* alpha-alumina in #167, yttrium–zinc complex (Y_Al–Zn_Al), charge -1, atom: Y with 6 O at 2.04 to 2.33 Å, part of the defect: PBEsol ΔSCF on r2SCAN geometries (remark: such values missed their lab check, which had only other elements) Y 3d XPS chemical shift vs. Y on the Al site (q = 0) -0.52 eV
* calcium fluoride in #225, oxygen–yttrium complex (O_F–Y_Ca), charge 0, atom: Y with 1 O at 2.09 Å and 7 F at 2.31 to 2.46 Å, part of the defect: HSE06 ΔSCF on r2SCAN geometries (remark: such values missed their lab check, which had only other elements) Y 3d XPS chemical shift vs. Y on the Ca site (q = +1) -1.71 eV
* ZrSiO4 in I41/amd, Y on Zr's site next to a vacancy of O, charge +1, atom: Y with 7 O at 2.15 to 2.38 Å, part of the defect: r2SCAN ΔSCF (remark: such values missed their lab check, which had only other elements) Y 3d XPS chemical shift vs. Y on the Zr site (q = -1) 0.96 eV, Y 3d initial-state CLS vs. Y_Zr (q = -1) 1.00 eV, final-state contribution to the Y 3d core-level shift relative to Y on the Zr site in charge state -1 -0.04 eV
* monoclinic ZrO2 in P21/c, Y on Zr's site next to Y on Zr's site, charge 0, atom: Y with 6 O at 2.16 to 2.31 Å, part of the defect: PBEsol ΔSCF on r2SCAN geometries (remark: such values missed their lab check, which had only other elements) Y 3d XPS chemical shift vs. Y on the Zr site (q = -1) 0.43 eV
* hexagonal germanium dioxide, yttrium–vacancy complex (Y_Ge–V_O), charge +1, atom: Y with 4 O at 2.05 to 2.94 Å, part of the defect: HSE06 ΔSCF on r2SCAN geometries (remark: such values missed their lab check, which had only other elements) Y 3d XPS chemical shift vs. Y on the Ge site (q = -1) 2.42 eV
* wurtzite aluminum nitride in #186, magnesium–yttrium complex (Mg_Al–Y_Al), charge -1, atom: Y with 5 N at 2.12 to 2.90 Å, part of the defect: r2SCAN ΔSCF (remark: such values missed their lab check, which had only other elements) Y 3d XPS chemical shift vs. Y on the Al site (q = 0) -0.66 eV, Y 3d initial-state CLS vs. Y_Al (q = 0) -0.65 eV, final-state contribution to the Y 3d core-level shift relative to Y on the Al site in charge state 0 -0.01 eV
* cubic yttrium oxide in #206, silicon–hydrogen complex (Si_Y–H_i), charge +2, on the Y site with 6 O at 2.25 to 2.33 Å, atom: Y with 6 O at 2.22 to 2.45 Å and 1 H at 2.33 Å, 2.3 Å from the defect: HSE06 ΔSCF on r2SCAN geometries (remark: such values missed their lab check, which had only other elements) yttrium 3d core-electron binding energy minus its value at the same site in the defect-free lattice 0.81 eV, ΔEB(Y 3d) relative to the perfect-crystal Y site average 0.78 eV
* hexagonal lanthanum oxide, yttrium–vacancy complex (Y_La–V_La), charge -3, atom: Y with 5 O at 2.19 to 2.50 Å, part of the defect: r2SCAN ΔSCF (remark: such values missed their lab check, which had only other elements) Y 3d XPS chemical shift vs. Y on the La site (q = 0) -0.53 eV, Y 3d initial-state CLS vs. Y_La (q = 0) -0.53 eV, final-state contribution to the Y 3d core-level shift relative to Y on the La site in charge state 0 0.00 eV